[r2SCAN+rVV10] iron-doped wurtzite AlN (8.33% of cation sites), zero stress, single Al44Fe4N48 SQS, monodomain state (remark: not checked against measurements): piezoelectric constant e33 = 1.44 C/m2, piezoelectric constant e31 = -0.57 C/m2, piezoelectric constant e15 = -0.29 C/m2, e31,f = -1.01 C/m2
[DFT-HSE06] polar orthorhombic (Pca21) HfO2 with Sc on 3.12% of the cation sites and P on 3.12% of the cation sites, unstressed, one Hf30ScPO64 special quasi-random structure, single-domain, long axis labelled 1, positive 3 along the polarization relative to the fluorite parent phase (remark: not checked against measurements): piezoelectric constant e33 = -1.23 C/m2, piezoelectric constant e31 = -2.14 C/m2, piezoelectric constant e32 = -1.55 C/m2, piezoelectric constant e15 = -0.32 C/m2, piezoelectric constant e24 = 0.50 C/m2
[DFT-HSE06] magnesium-doped wurtzite ZnS (25% of cation sites), zero stress, single Zn36Mg12S48 SQS, monodomain state (remark: not checked against measurements): piezoelectric constant e33 = 0.28 C/m2, piezoelectric constant e31 = -0.17 C/m2, piezoelectric constant e15 = -0.13 C/m2, e31,f = -0.27 C/m2
[r2SCAN+rVV10] cadmium-doped wurtzite ZnO (8.33% of cation sites), (0001)-oriented film at -1% biaxial strain, single Zn44Cd4O48 special quasirandom structure, monodomain (remark: not checked against measurements): piezoelectric constant e33 = 1.24 C/m2, piezoelectric constant e31 = -0.75 C/m2, piezoelectric constant e15 = -0.58 C/m2, e31,f = -1.40 C/m2
[DFT (LDA)] polar orthorhombic (Pca21) HfO2 with Ba on 3.12% of the cation sites and Ta on 6.25% of the cation sites, stress-free, one quasi-random Hf29Ta2BaO64 cell, single domain, axis 1 the long one and 3 along the polarization as counted from fluorite (remark: not checked against measurements): piezoelectric constant e33 = -1.57 C/m2, piezoelectric constant e31 = -1.48 C/m2, piezoelectric constant e32 = -1.43 C/m2, piezoelectric constant e15 = -0.14 C/m2, piezoelectric constant e24 = 0.78 C/m2
[DFT-r2SCAN] polar orthorhombic (Pca21) ZrO2 with Si on 3.12% of the cation sites and Ti on 3.12% of the cation sites, unstressed, one Zr30SiTiO64 special quasi-random structure, single-domain, long axis labelled 1, positive 3 along the polarization relative to the fluorite parent phase (remark: not checked against measurements; the polar phase is strongly distorted; functionals disagree widely): piezoelectric constant e33 = -1.82 C/m2
[DFT-PBEsol] wurtzite Zn0.67Mg0.33O in which Na replaces 8.33% of the cations and 4.17% of the O sites are left vacant for charge compensation, zero stress, single Zn28Mg16Na4O46 SQS, monodomain state (remark: not checked against measurements): piezoelectric constant e33 = 1.42 C/m2, piezoelectric constant e31 = -0.44 C/m2, piezoelectric constant e15 = -0.47 C/m2, e31,f = -1.22 C/m2
[DFT (LDA)] Sr-doped, O-deficient Pca2_1 HfO2 with Sr on 3.12% of cation sites and O vacancies on 1.56% (charge-compensating) plus 3.12% (uncompensated) of the O sites, unstressed, one Hf31SrO61 special quasi-random structure, single-domain, long axis labelled 1, positive 3 along the polarization relative to the fluorite parent phase (remark: not checked against measurements): piezoelectric constant e33 = -1.65 C/m2, piezoelectric constant e31 = -1.00 C/m2, piezoelectric constant e32 = -1.33 C/m2, piezoelectric constant e15 = -0.11 C/m2, piezoelectric constant e24 = 0.62 C/m2